Simulation summary

## atomic F adsorbed on bare TiN(111), ending in Ti, adsorbate surface density 1.08 × 10¹⁸ m⁻²
r2SCAN+rVV10 results
remark: the slab's magnetism is unchecked; the slab's magnetism is probably much exaggerated
shortest F-Ti bond length between adsorbate and surface: 2.12 Å